DFT results

MS2 run on HfSi2O6 (C2) finished: m_h* (harmonic average over directions) = 3.742 m_0